DFT results

Ge substituting for Al (site 1 of 2) in scandium aluminum nitride Sc4Al3N7 (C2/m, monoclinic) (1/9 substitution) was studied in r2SCAN, where its substitution energy equals 3.9 eV.